Compound  Case  Functional  Remark  Initial-state O 1s binding-energy shift (relative to its element's mean in the defect-free film) [eV]  Initial-state O 1s binding-energy shift (relative to the same atom without the defect) [eV]
a-Ga-Zn-O (cation ratio Ga:Zn = 2:1)  O atom (bonded to 3 Ga; 2.85 Å from the defect) at an O vacancy (charge 0; the missing O was bonded to 2 Ga and 1 Zn; nearest metals Ga at 1.4 Å, Ga at 1.7 Å, Zn at 2.3 Å, Ga at 3.1 Å and Ga at 3.1 Å)  DFT (r2SCAN)  not checked against measurements; a learned potential made the glass; with the core hole its sign may differ  0.45  -0.03